DFT results

CoIr$_{2}$ (space group Immm, No. 71), dilute solid solution of lead | r²SCAN | E$_{sol}$(Pb): 1.85 eV | enthalpy of solution of Pb at saturation: 1.85 eV | relaxation volume of the Pb solute: 8.6 Å3
TaNb$_{3}$C$_{4}$ (space group Cmmm, No. 65), dilute solid solution of lead | r²SCAN | E$_{sol}$(Pb): 6.31 eV | enthalpy of solution of Pb at saturation: 6.31 eV | relaxation volume of the Pb solute: 8.7 Å3